Relaxed structures from a DFT study of interstitial H near the interface of h-BN on monolayer WSe2

They can include metastable forms and reference structures, such as a clean host or a free molecule. Learned potentials proposed many of the starting structures, and made any amorphous part.

A periodic cell (B168HN168Se64W32, charge +1), relaxed in HSE06+D3(BJ):
433
Lattice="13.1978 11.4296 0 -13.1978 11.4296 0 0 0 16.7688" pbc="T T T"
Se -3.336 3.103 1.595
Se -0.038 3.105 1.6
Se -4.978 5.961 1.594
Se -1.681 5.961 1.597
Se 1.619 5.963 1.601
Se 4.918 5.965 1.602
Se -9.933 8.822 1.599
Se -6.632 8.817 1.597
Se -3.332 8.82 1.595
Se -0.035 8.82 1.596
Se 3.265 8.822 1.597
Se 6.563 8.82 1.596
Se 9.862 8.82 1.595
Se -11.583 11.674 1.601
Se -8.277 11.673 1.604
Se -4.981 11.676 1.598
Se -1.679 11.676 1.595
Se 1.617 11.679 1.593
Se 4.918 11.677 1.594
Se 8.214 11.678 1.593
Se 11.516 11.675 1.597
Se -6.631 14.535 1.603
Se -3.334 14.533 1.597
Se -0.034 14.536 1.594
Se 3.264 14.534 1.594
Se 6.564 14.536 1.593
Se -4.981 17.39 1.599
Se -1.684 17.391 1.594
Se 1.619 17.391 1.594
Se 4.916 17.393 1.594
Se -0.037 20.246 1.597
Se 3.266 3.103 1.652
W -1.686 2.152 3.245
W -3.332 5.008 3.243
W -0.031 5.01 3.249
W -8.283 7.866 3.244
W -4.98 7.866 3.243
W -1.684 7.867 3.244
W 1.615 7.869 3.246
W 4.915 7.869 3.246
W 8.214 7.868 3.244
W -6.629 10.721 3.247
W -3.33 10.724 3.244
W -0.031 10.725 3.243
W 3.267 10.728 3.243
W 6.566 10.725 3.243
W 9.864 10.725 3.243
W -4.981 13.581 3.247
W -1.682 13.581 3.243
W 1.615 13.582 3.242
W 4.916 13.583 3.242
W 8.212 13.582 3.242
W -3.331 16.438 3.244
W -0.033 16.44 3.243
W 3.267 16.439 3.242
W 6.567 16.44 3.242
W -1.687 19.295 3.243
W 1.615 19.296 3.244
W -0.034 22.15 3.246
W 1.599 2.142 3.257
W 3.268 5.026 3.258
W -9.931 10.726 3.25
W -8.266 13.572 3.261
W -6.632 16.44 3.251
Se -3.339 3.103 4.892
Se -0.043 3.106 4.901
Se 3.263 3.103 4.894
Se -4.98 5.96 4.892
Se -1.685 5.963 4.894
Se 1.615 5.968 4.901
Se 4.92 5.97 4.903
Se -9.933 8.817 4.894
Se -6.632 8.814 4.893
Se -3.332 8.82 4.893
Se -0.036 8.822 4.892
Se 3.265 8.825 4.893
Se 6.564 8.822 4.893
Se 9.863 8.821 4.893
Se -11.586 11.669 4.902
Se -8.275 11.667 4.903
Se -4.979 11.675 4.895
Se -1.678 11.676 4.892
Se 1.617 11.679 4.892
Se 4.918 11.678 4.891
Se 8.214 11.678 4.892
Se 11.514 11.674 4.893
Se -6.624 14.536 4.903
Se -3.331 14.533 4.893
Se -0.033 14.536 4.891
Se 3.264 14.534 4.89
Se 6.563 14.536 4.891
Se -4.977 17.393 4.894
Se -1.683 17.391 4.893
Se 1.619 17.39 4.892
Se 4.916 17.391 4.892
Se -0.038 20.245 4.892
B 0.21 1.2 8.284
N 1.624 1.474 8.29
B -2.148 2.017 8.3
N -0.733 2.288 8.292
B 2.096 2.834 8.3
N -3.089 3.105 8.313
N 3.51 3.105 8.325
B -0.261 3.649 8.286
N 1.153 3.922 8.287
B -2.618 4.465 8.291
B 3.981 4.466 8.299
N -1.203 4.737 8.284
N 5.395 4.737 8.29
B -4.975 5.283 8.278
B 1.624 5.283 8.286
N -3.56 5.554 8.276
N 3.039 5.554 8.284
B -0.733 6.099 8.286
B 5.866 6.099 8.289
N -5.918 6.371 8.289
N 0.681 6.371 8.295
N 7.279 6.371 8.294
B -3.089 6.915 8.279
B 3.51 6.916 8.284
N -8.274 7.188 8.282
N -1.675 7.188 8.282
N 4.924 7.188 8.287
B -5.446 7.731 8.299
B 1.152 7.732 8.302
B 7.751 7.732 8.3
N -4.033 8.003 8.287
N 2.566 8.003 8.291
N 9.165 8.003 8.287
B -7.802 8.548 8.293
B -1.203 8.549 8.292
B 5.396 8.549 8.294
N -6.388 8.82 8.315
N 0.211 8.82 8.314
N 6.81 8.82 8.314
B -10.159 9.363 8.284
B -3.56 9.364 8.281
B 3.039 9.364 8.282
B 9.637 9.364 8.28
N -8.745 9.637 8.283
N -2.146 9.637 8.279
N 4.453 9.637 8.28
N 11.052 9.637 8.278
B -5.917 10.18 8.293
B 0.682 10.18 8.291
B 7.281 10.181 8.29
N -11.102 10.452 8.286
N -4.503 10.452 8.283
N 2.096 10.452 8.281
N 8.695 10.452 8.28
B -8.274 10.997 8.286
B -1.675 10.998 8.28
B 4.923 10.998 8.279
B 11.522 10.998 8.28
N -6.859 11.269 8.282
N -0.261 11.269 8.276
N 6.338 11.269 8.275
N 12.937 11.269 8.279
B -10.631 11.813 8.29
B -4.032 11.813 8.285
B 2.567 11.814 8.282
B 9.165 11.814 8.282
N -9.218 12.086 8.299
N -2.619 12.086 8.29
N 3.98 12.086 8.289
N 10.579 12.086 8.29
B -6.388 12.63 8.285
B 0.21 12.63 8.279
B 6.809 12.63 8.278
N -4.975 12.903 8.286
N 1.624 12.903 8.281
N 8.223 12.903 8.28
B -8.746 13.446 8.308
B -2.147 13.446 8.3
B 4.452 13.447 8.298
N -7.332 13.718 8.296
N -0.733 13.718 8.287
N 5.866 13.718 8.286
B -4.502 14.263 8.296
B 2.096 14.264 8.291
B 8.695 14.263 8.291
N -3.089 14.535 8.315
N 3.51 14.535 8.312
B -6.86 15.079 8.288
B -0.261 15.079 8.28
B 6.338 15.079 8.279
N -5.446 15.352 8.285
N 1.153 15.352 8.278
N 7.752 15.352 8.277
B -2.617 15.895 8.292
B 3.981 15.895 8.29
N -1.204 16.167 8.281
N 5.395 16.167 8.28
B -4.975 16.713 8.283
B 1.624 16.712 8.279
N -3.56 16.984 8.278
N 3.039 16.984 8.276
B -0.733 17.529 8.283
B 5.866 17.528 8.282
N 0.68 17.801 8.29
B -3.089 18.345 8.28
B 3.51 18.345 8.28
N -1.675 18.618 8.281
B 1.152 19.161 8.3
N 2.566 19.433 8.289
B -1.203 19.978 8.292
N 0.211 20.25 8.314
B 0.682 21.61 8.293
N 0.209 1.2 11.627
B 1.621 1.471 11.631
N -2.148 2.017 11.62
B -0.736 2.289 11.621
N 2.094 2.833 11.648
B -3.092 3.105 11.618
B 3.508 3.105 11.634
N -0.263 3.65 11.627
B 1.149 3.923 11.63
N -2.62 4.466 11.619
N 3.979 4.466 11.649
B -1.207 4.739 11.62
B 5.395 4.739 11.632
N -4.976 5.282 11.62
N 1.622 5.283 11.633
B -3.563 5.555 11.618
B 3.035 5.557 11.631
N -0.735 6.099 11.622
N 5.865 6.098 11.629
B -5.92 6.371 11.619
B 0.678 6.373 11.622
B 7.28 6.371 11.621
N -3.091 6.916 11.619
N 3.508 6.915 11.628
B -8.276 7.186 11.62
B -1.678 7.189 11.618
B 4.922 7.189 11.623
N -5.448 7.732 11.62
N 1.151 7.732 11.622
N 7.75 7.731 11.62
B -4.034 8.004 11.618
B 2.564 8.005 11.621
B 9.165 8.004 11.618
N -7.805 8.548 11.621
N -1.206 8.548 11.62
N 5.393 8.548 11.621
B -6.391 8.82 11.619
B 0.208 8.822 11.619
B 6.808 8.82 11.618
N -10.161 9.364 11.623
N -3.563 9.365 11.62
N 3.036 9.364 11.621
N 9.636 9.364 11.619
B -8.747 9.635 11.621
B -2.149 9.637 11.619
B 4.451 9.637 11.619
B 11.049 9.636 11.618
N -5.92 10.181 11.622
N 0.68 10.181 11.621
N 7.279 10.181 11.62
B -11.105 10.451 11.622
B -4.505 10.453 11.619
B 2.094 10.454 11.619
B 8.693 10.453 11.618
N -8.276 10.997 11.629
N -1.677 10.997 11.621
N 4.922 10.997 11.62
N 11.521 10.997 11.619
B -6.861 11.268 11.623
B -0.263 11.27 11.62
B 6.336 11.269 11.619
B 12.934 11.268 11.62
N -10.633 11.814 11.634
N -4.034 11.814 11.621
N 2.565 11.813 11.621
N 9.164 11.813 11.619
B -9.219 12.084 11.632
B -2.619 12.086 11.62
B 3.979 12.086 11.62
B 10.578 12.085 11.617
N -6.391 12.63 11.629
N 0.208 12.63 11.622
N 6.808 12.63 11.62
B -4.975 12.902 11.622
B 1.623 12.902 11.621
B 8.221 12.902 11.618
N -8.748 13.447 11.649
N -2.148 13.446 11.622
N 4.451 13.446 11.622
B -7.331 13.718 11.632
B -0.734 13.719 11.621
B 5.865 13.718 11.62
N -4.505 14.263 11.624
N 2.094 14.263 11.623
N 8.693 14.263 11.619
B -3.09 14.535 11.62
B 3.508 14.535 11.621
N -6.862 15.079 11.635
N -0.263 15.079 11.623
N 6.336 15.079 11.621
B -5.446 15.352 11.624
B 1.152 15.351 11.622
B 7.75 15.351 11.619
N -2.619 15.896 11.622
N 3.979 15.895 11.622
B -1.205 16.167 11.621
B 5.393 16.167 11.62
N -4.976 16.712 11.623
N 1.623 16.712 11.622
B -3.561 16.984 11.62
B 3.037 16.983 11.621
N -0.734 17.528 11.622
N 5.865 17.528 11.621
B 0.68 17.8 11.621
N -3.091 18.345 11.62
N 3.508 18.345 11.621
B -1.676 18.616 11.619
N 1.151 19.161 11.621
B 2.565 19.432 11.62
N -1.205 19.977 11.62
B 0.208 20.248 11.619
N 0.68 21.61 11.622
B 0.189 1.194 14.937
N 1.616 1.472 14.943
B -2.16 2.015 14.932
N -0.741 2.287 14.932
N -3.095 3.105 14.925
B -0.283 3.647 14.936
N 1.145 3.921 14.946
B -2.628 4.464 14.945
N -1.21 4.736 14.945
N 5.394 4.742 14.95
B -0.739 6.098 14.95
B 5.871 6.115 14.939
N 0.68 6.369 14.942
N 7.278 6.374 14.94
B 3.51 6.933 14.941
N 4.922 7.192 14.942
B -5.447 7.727 14.944
B 1.15 7.735 14.935
B 7.75 7.738 14.938
N 2.564 8.006 14.941
B -7.802 8.542 14.945
B 5.395 8.558 14.941
N -6.389 8.817 14.926
N 0.21 8.819 14.929
N 6.807 8.823 14.926
B -5.913 10.172 14.943
B -8.267 10.981 14.943
N -6.859 11.265 14.948
N 12.93 11.268 14.949
N -9.217 12.081 14.942
N 10.573 12.086 14.947
B -6.377 12.617 14.943
N -4.974 12.9 14.947
B -2.149 13.445 14.945
B 4.447 13.449 14.949
N -7.331 13.713 14.946
B -4.501 14.261 14.943
N -3.093 14.534 14.93
N 3.505 14.536 14.936
B 1.148 19.161 14.945
N 0.207 20.251 14.928
B 0.675 21.607 14.942
B 2.031 2.821 14.974
B 3.999 4.525 14.984
B -4.98 5.281 14.966
B 1.615 5.29 14.952
N -3.564 5.553 14.966
N 3.038 5.559 14.953
N -5.922 6.37 14.957
B -3.092 6.913 14.963
N -8.277 7.187 14.962
N -1.677 7.186 14.959
N -4.034 8 14.957
N 9.162 8.004 14.956
B -1.205 8.547 14.951
B -10.161 9.359 14.954
B -3.56 9.359 14.962
B 3.036 9.371 14.956
B 9.632 9.365 14.963
N -8.746 9.633 14.95
N -2.147 9.634 14.966
N 4.45 9.64 14.96
N 11.047 9.637 14.963
B 0.68 10.181 14.953
B 7.277 10.184 14.953
N -4.503 10.449 14.957
N -11.104 10.454 14.951
N 2.093 10.454 14.962
N 8.69 10.453 14.963
B -1.676 10.995 14.966
B 4.92 11.002 14.964
B 11.512 10.996 14.955
N -0.263 11.268 14.971
N 6.334 11.271 14.97
B -10.638 11.804 14.95
B -4.029 11.808 14.954
B 2.563 11.817 14.963
B 9.158 11.814 14.96
N -2.62 12.084 14.954
N 3.976 12.088 14.957
B 0.207 12.63 14.968
B 6.803 12.632 14.968
N 1.62 12.904 14.967
N 8.218 12.903 14.964
B -8.707 13.398 14.978
N -0.737 13.718 14.96
N 5.861 13.719 14.961
B 2.092 14.265 14.957
B 8.687 14.263 14.952
B -6.853 15.08 14.957
B -0.265 15.079 14.968
B 6.333 15.079 14.967
N -5.451 15.351 14.957
N 1.149 15.353 14.97
N 7.747 15.351 14.968
B -2.62 15.895 14.954
B 3.977 15.895 14.958
N -1.208 16.168 14.966
N 5.391 16.167 14.967
B -4.975 16.716 14.956
B 1.62 16.713 14.969
N -3.565 16.984 14.966
N 3.034 16.985 14.971
B -0.737 17.529 14.964
B 5.863 17.526 14.963
N 0.676 17.802 14.958
B -3.093 18.346 14.964
B 3.506 18.343 14.965
N -1.68 18.619 14.964
N 2.563 19.434 14.954
B -1.209 19.978 14.951
N 3.507 3.104 15.209
H 3.486 3.101 16.27

A periodic cell (B168HN168Se64W32, net moment 1 μB), relaxed in HSE06+D3(BJ):
433
Lattice="13.1978 11.4296 0 -13.1978 11.4296 0 0 0 16.7688" pbc="T T T"
H 2.067 4.045 0.491
Se 3.103 3.442 1.47
Se -3.419 3.392 1.592
Se -0.134 3.392 1.585
Se -5.056 6.249 1.597
Se -1.764 6.249 1.59
Se 4.853 6.249 1.581
Se 1.531 6.269 1.587
Se -10.003 9.108 1.597
Se -6.708 9.109 1.603
Se -3.411 9.108 1.602
Se -0.117 9.112 1.597
Se 3.185 9.11 1.59
Se 6.487 9.107 1.59
Se 9.787 9.103 1.589
Se -11.653 11.949 1.579
Se -8.345 11.979 1.617
Se -5.058 11.961 1.615
Se -1.758 11.963 1.602
Se 1.538 11.961 1.596
Se 4.842 11.964 1.592
Se 8.137 11.961 1.59
Se 11.437 11.962 1.585
Se -6.718 14.804 1.619
Se -3.413 14.816 1.603
Se -0.111 14.82 1.597
Se 3.186 14.821 1.595
Se 6.486 14.821 1.594
Se -5.055 17.67 1.597
Se -1.759 17.672 1.594
Se 1.545 17.676 1.592
Se 4.841 17.677 1.595
Se -0.112 20.532 1.589
W -1.769 2.435 3.239
W 1.533 2.439 3.209
W -3.408 5.293 3.242
W -0.111 5.297 3.234
W 3.186 5.298 3.211
W -1.761 8.15 3.246
W -8.357 8.15 3.247
W -5.058 8.151 3.249
W 1.537 8.161 3.244
W 4.835 8.151 3.235
W 8.138 8.153 3.238
W -10.006 11.017 3.242
W -0.109 11.011 3.248
W 3.192 11.011 3.242
W 6.489 11.01 3.239
W 9.79 11.008 3.237
W -1.757 13.869 3.25
W 1.539 13.867 3.244
W 4.838 13.868 3.242
W 8.135 13.865 3.241
W -6.712 16.722 3.244
W -3.406 16.723 3.246
W -0.106 16.726 3.243
W 3.191 16.725 3.243
W 6.491 16.724 3.244
W -1.762 19.581 3.238
W 1.54 19.582 3.239
W -0.109 22.441 3.231
W -6.706 11.001 3.262
W -3.403 11.009 3.255
W -8.31 13.839 3.322
W -5.052 13.869 3.263
Se -3.413 3.389 4.889
Se -0.104 3.386 4.876
Se 3.183 3.393 4.862
Se -5.054 6.242 4.893
Se -1.756 6.241 4.891
Se 1.55 6.242 4.879
Se 4.83 6.243 4.878
Se -10.013 9.107 4.888
Se -6.708 9.093 4.902
Se -3.408 9.1 4.898
Se -0.112 9.106 4.895
Se 3.191 9.105 4.889
Se 6.484 9.104 4.884
Se 9.787 9.105 4.886
Se -8.351 11.929 4.93
Se -11.661 11.97 4.876
Se -5.052 11.957 4.907
Se -1.751 11.964 4.9
Se 1.544 11.961 4.894
Se 4.844 11.962 4.89
Se 8.14 11.958 4.888
Se 11.443 11.96 4.884
Se -6.68 14.834 4.931
Se -3.399 14.825 4.903
Se -0.106 14.824 4.894
Se 3.188 14.822 4.891
Se 6.487 14.819 4.891
Se -5.057 17.68 4.889
Se -1.757 17.679 4.891
Se 1.545 17.68 4.89
Se 4.839 17.674 4.893
Se -0.112 20.54 4.883
B 0.229 1.18 8.271
N 1.642 1.453 8.284
B -2.129 1.996 8.29
N -0.715 2.268 8.273
B 2.115 2.813 8.285
N -3.07 3.085 8.304
N 3.529 3.085 8.299
B -0.243 3.629 8.268
N 1.172 3.902 8.27
B -2.6 4.445 8.281
B 3.999 4.445 8.278
N -1.186 4.718 8.27
N 5.413 4.718 8.276
B -4.957 5.262 8.282
B 1.642 5.262 8.271
N -3.542 5.534 8.271
N 3.057 5.534 8.264
B -0.715 6.079 8.282
B 5.884 6.079 8.286
N -5.9 6.351 8.3
N 0.699 6.351 8.287
N 7.298 6.35 8.297
B -3.071 6.895 8.281
B 3.528 6.895 8.273
N -8.256 7.168 8.297
N -1.657 7.168 8.291
N 4.942 7.168 8.286
B -5.428 7.711 8.304
B 1.171 7.711 8.293
B 7.77 7.711 8.296
N -4.014 7.983 8.288
N 2.585 7.983 8.277
N 9.184 7.983 8.281
B -7.784 8.528 8.302
B -1.185 8.528 8.296
B 5.414 8.528 8.291
N -6.37 8.799 8.318
N 0.229 8.799 8.308
N 6.828 8.799 8.305
B -10.141 9.344 8.278
B -3.542 9.344 8.284
B 3.057 9.344 8.274
B 9.656 9.344 8.274
N -8.727 9.617 8.286
N -2.128 9.617 8.285
N 4.471 9.617 8.277
N 11.07 9.617 8.276
B -5.899 10.16 8.296
B 0.7 10.16 8.287
B 7.299 10.16 8.282
N -11.084 10.432 8.274
N -4.485 10.432 8.288
N 2.114 10.432 8.277
N 8.713 10.432 8.274
B -8.256 10.977 8.288
B -1.657 10.977 8.287
B 4.942 10.977 8.279
B 11.54 10.977 8.275
N -6.841 11.249 8.283
N -0.243 11.249 8.277
N 6.356 11.249 8.27
N 12.955 11.249 8.265
B -10.613 11.794 8.286
B -4.014 11.794 8.299
B 2.585 11.794 8.29
B 9.184 11.794 8.284
N -9.2 12.065 8.3
N -2.601 12.065 8.305
N 3.998 12.065 8.296
N 10.597 12.065 8.29
B -6.37 12.61 8.291
B 0.229 12.61 8.285
B 6.828 12.61 8.278
N -4.956 12.883 8.305
N 1.642 12.883 8.296
N 8.241 12.883 8.289
B -8.727 13.426 8.298
B -2.129 13.426 8.306
B 4.47 13.426 8.299
N -7.313 13.697 8.289
N -0.715 13.698 8.289
N 5.884 13.698 8.283
B -4.484 14.243 8.307
B 2.115 14.243 8.299
B 8.713 14.243 8.293
N -3.07 14.514 8.319
N 3.529 14.514 8.311
B -6.841 15.059 8.283
B -0.243 15.059 8.283
B 6.356 15.059 8.278
N -5.427 15.331 8.291
N 1.172 15.331 8.284
N 7.771 15.331 8.28
B -2.599 15.875 8.292
B 3.999 15.875 8.288
N -1.186 16.147 8.282
N 5.413 16.147 8.28
B -4.957 16.692 8.287
B 1.642 16.692 8.284
N -3.542 16.964 8.278
N 3.057 16.964 8.275
B -0.715 17.508 8.291
B 5.884 17.509 8.292
N 0.699 17.78 8.298
B -3.071 18.325 8.282
B 3.528 18.325 8.283
N -1.657 18.598 8.293
B 1.171 19.141 8.297
N 2.585 19.412 8.283
B -1.185 19.958 8.293
N 0.229 20.229 8.305
B 0.7 21.589 8.28
N 0.223 1.18 11.609
B 1.638 1.452 11.609
N -2.133 1.996 11.612
B -0.719 2.268 11.608
N 2.109 2.813 11.606
B -3.076 3.085 11.614
B 3.523 3.085 11.61
N -0.248 3.629 11.605
B 1.166 3.901 11.605
N -2.604 4.446 11.614
N 3.994 4.446 11.61
B -1.191 4.718 11.61
B 5.409 4.718 11.616
N -4.961 5.262 11.623
N 1.638 5.262 11.605
B -3.547 5.534 11.619
B 3.052 5.534 11.608
N -0.719 6.078 11.611
N 5.88 6.078 11.617
B -5.904 6.35 11.626
B 0.695 6.351 11.609
B 7.294 6.35 11.621
N -3.076 6.895 11.621
N 3.523 6.895 11.611
B -8.261 7.167 11.627
B -1.662 7.167 11.618
B 4.937 7.167 11.615
N -5.433 7.711 11.628
N 1.166 7.711 11.614
N 7.765 7.711 11.621
B -4.019 7.983 11.626
B 2.58 7.983 11.614
B 9.179 7.983 11.622
N -7.789 8.527 11.628
N -1.19 8.527 11.621
N 5.408 8.527 11.618
B -6.375 8.8 11.629
B 0.224 8.8 11.619
B 6.823 8.8 11.62
N -10.146 9.344 11.623
N -3.547 9.344 11.629
N 3.052 9.344 11.618
N 9.651 9.344 11.62
B -8.732 9.616 11.625
B -2.133 9.616 11.627
B 4.466 9.616 11.619
B 11.065 9.616 11.619
N -5.904 10.16 11.63
N 0.695 10.16 11.623
N 7.294 10.16 11.62
B -11.089 10.432 11.618
B -4.49 10.432 11.63
B 2.109 10.432 11.622
B 8.708 10.432 11.62
N -8.261 10.977 11.624
N -1.662 10.977 11.629
N 4.937 10.977 11.621
N 11.536 10.977 11.616
B -6.847 11.249 11.627
B -0.248 11.249 11.627
B 6.351 11.249 11.621
B 12.95 11.249 11.613
N -10.617 11.793 11.614
N -4.019 11.793 11.632
N 2.58 11.793 11.624
N 9.179 11.793 11.618
B -9.203 12.065 11.618
B -2.604 12.065 11.631
B 3.994 12.065 11.624
B 10.593 12.065 11.615
N -6.375 12.609 11.627
N 0.224 12.609 11.629
N 6.822 12.609 11.622
B -4.961 12.882 11.63
B 1.638 12.882 11.627
B 8.237 12.882 11.619
N -8.732 13.426 11.616
N -2.133 13.426 11.631
N 4.466 13.426 11.625
B -7.318 13.698 11.621
B -0.719 13.698 11.63
B 5.88 13.698 11.624
N -4.49 14.242 11.629
N 2.109 14.242 11.628
N 8.708 14.242 11.619
B -3.076 14.514 11.63
B 3.523 14.514 11.627
N -6.847 15.059 11.621
N -0.248 15.059 11.629
N 6.351 15.059 11.624
B -5.432 15.331 11.625
B 1.166 15.331 11.628
B 7.765 15.331 11.622
N -2.604 15.875 11.629
N 3.994 15.875 11.627
B -1.19 16.147 11.629
B 5.408 16.147 11.626
N -4.961 16.692 11.625
N 1.638 16.691 11.627
B -3.547 16.964 11.626
B 3.052 16.964 11.627
N -0.719 17.508 11.627
N 5.88 17.508 11.627
B 0.695 17.78 11.626
N -3.076 18.324 11.625
N 3.523 18.324 11.627
B -1.662 18.596 11.624
N 1.166 19.141 11.624
B 2.58 19.413 11.624
N -1.19 19.957 11.621
B 0.224 20.229 11.621
N 0.695 21.59 11.617
B 0.217 1.178 14.938
N 1.631 1.451 14.918
B -2.141 1.994 14.934
N -0.726 2.266 14.934
B 2.103 2.81 14.894
N -3.082 3.083 14.929
N 3.517 3.083 14.903
B -0.256 3.627 14.924
N 1.159 3.9 14.896
B -2.611 4.443 14.949
B 3.989 4.444 14.924
N -1.197 4.716 14.942
B 1.63 5.262 14.911
N 3.045 5.532 14.932
B -0.726 6.077 14.935
B 5.873 6.078 14.947
N 0.687 6.349 14.918
N 7.286 6.349 14.949
B 3.517 6.895 14.943
N -1.668 7.166 14.947
N 4.931 7.167 14.941
B 1.16 7.71 14.932
B 7.758 7.709 14.949
N 2.574 7.981 14.949
B 5.403 8.527 14.946
N -6.381 8.798 14.947
N 0.218 8.798 14.935
N 6.817 8.798 14.936
B -10.624 11.791 14.941
N -9.211 12.064 14.944
N 10.586 12.064 14.943
B -8.738 13.423 14.935
B 8.702 14.241 14.949
N -3.082 14.513 14.948
N 3.517 14.513 14.943
N 0.218 20.228 14.935
N 5.402 4.716 14.951
B -4.968 5.261 14.968
N -3.553 5.532 14.971
N -5.911 6.349 14.957
B -3.082 6.893 14.966
N -8.267 7.167 14.96
B -5.439 7.709 14.957
N -4.025 7.981 14.971
N 9.172 7.981 14.966
B -7.795 8.526 14.958
B -1.196 8.527 14.95
B -10.152 9.342 14.97
B -3.553 9.342 14.978
B 3.046 9.343 14.964
B 9.644 9.342 14.969
N -8.738 9.615 14.97
N -2.139 9.615 14.973
N 4.46 9.615 14.963
N 11.059 9.615 14.963
B -5.91 10.158 14.971
B 0.689 10.159 14.964
B 7.288 10.158 14.961
N -11.095 10.431 14.962
N -4.496 10.431 14.981
N 2.103 10.431 14.97
N 8.701 10.431 14.969
B -8.267 10.975 14.968
B -1.668 10.976 14.975
B 4.931 10.976 14.966
B 11.529 10.976 14.957
N -6.853 11.247 14.982
N -0.254 11.247 14.981
N 6.345 11.247 14.975
N 12.944 11.247 14.96
B -4.025 11.792 14.97
B 2.574 11.792 14.961
B 9.172 11.792 14.955
N -2.612 12.064 14.963
N 3.987 12.064 14.953
B -6.381 12.608 14.973
B 0.218 12.608 14.974
B 6.816 12.608 14.967
N -4.968 12.881 14.965
N 1.631 12.882 14.96
N 8.23 12.881 14.953
B -2.14 13.424 14.96
B 4.459 13.424 14.953
N -7.325 13.696 14.961
N -0.726 13.696 14.973
N 5.873 13.696 14.967
B -4.496 14.241 14.961
B 2.103 14.242 14.957
B -6.853 15.057 14.964
B -0.254 15.057 14.977
B 6.345 15.057 14.972
N -5.439 15.33 14.971
N 1.161 15.33 14.973
N 7.76 15.33 14.968
B -2.611 15.873 14.969
B 3.988 15.873 14.966
N -1.197 16.146 14.976
N 5.402 16.146 14.974
B -4.968 16.691 14.969
B 1.631 16.691 14.971
N -3.553 16.962 14.979
N 3.046 16.962 14.979
B -0.726 17.507 14.963
B 5.873 17.507 14.964
N 0.688 17.779 14.955
B -3.082 18.323 14.97
B 3.517 18.323 14.971
N -1.668 18.596 14.957
B 1.16 19.139 14.951
N 2.574 19.411 14.967
B -1.196 19.956 14.95
B 0.689 21.588 14.953
